Computed values

Compound  Space group  System  Theory  Result
niobium rhodium phosphide (NbRhP)  Pnma  -  BEEF-vdW  average DOS within approximately ±0.4 eV of the Fermi level 0.654 states/eV per atom
La3Pd2NiSn3 intermetallic  P31m  substitutional aluminum impurity at the tin site (Al_{Sn}), 1 out of 9  HISS  average DOS within approximately ±0.4 eV of the Fermi level 0.265 states/eV per atom
titanium zinc germanide (Ti4ZnGe7)  I-4m2  neutral zinc vacancy (V_{Zn}), periodic cell with 48 atoms  HSE  average DOS within approximately ±0.4 eV of the Fermi level 0.357 states/eV per atom
magnesium lanthanum copper silicide (MgLa2Cu4Si3)  P-4m2  -  BEEF-vdW  average DOS within approximately ±0.4 eV of the Fermi level 0.449 states/eV per atom
Eu2Co3RuSi4  C222  -  r²SCAN  average DOS within approximately ±0.4 eV of the Fermi level 1.189 states/eV per atom; spin polarisation near the Fermi level 63.43 %; Voigt–Reuss–Hill shear modulus 83.67 GPa; VRH Young's modulus 199.3 GPa; max. Γ phonon freq. (computed cell) 413.8 cm^-1; maximum local spin moment 6.707 μ_B
calcium indium germanide (CaInGe)  P6_3/mmc  neutral indium vacancy (V_{In}), periodic cell with 36 atoms  r²SCAN  average DOS within approximately ±0.4 eV of the Fermi level 0.197 states/eV per atom
Ba3Hg10In intermetallic  C2/m  substitutional silver impurity at the mercury site (Ag_{Hg}) (10-fold site), 1 out of 20  GGA-PBEsol  average DOS within approximately ±0.4 eV of the Fermi level 0.503 states/eV per atom
Nb3Ni intermetallic  Pm-3n  substitutional cobalt impurity at the nickel site (Co_{Ni}), 1 out of 8  r²SCAN  average DOS within approximately ±0.4 eV of the Fermi level 1.066 states/eV per atom
hafnium cobalt nickel silicide (Hf2Co3NiSi4)  P-4m2  -  r²SCAN  average DOS within approximately ±0.4 eV of the Fermi level 0.432 states/eV per atom; spin polarisation near the Fermi level 1.12 %; maximum local spin moment 0.908 μ_B
PtAgCuAl9  P4mm  neutral Al-on-Pt antisite, 48-atom cell  HSE  average DOS within approximately ±0.4 eV of the Fermi level 0.251 states/eV per atom
Ba4PdSeI2  P2/m  neutral palladium vacancy (V_{Pd}), periodic cell with 32 atoms  HSE03  average DOS within approximately ±0.4 eV of the Fermi level 0.682 states/eV per atom
ZrSc2Pt3Zn3  Amm2  -  BEEF-vdW  average DOS within approximately ±0.4 eV of the Fermi level 0.717 states/eV per atom; ΔE_mix vs. P-62m ScPtZn and P-62m ZrPtZn 3.124 meV/atom